Computed values

Sr2CdAgIn2 (Cm) by rev-vdW-DF2 (remark: doubtful: it includes the strain energy of another functional's geometry) => energy of mixing from SrAgIn and SrCdIn in the Imm2 structure -4.098 meV/atom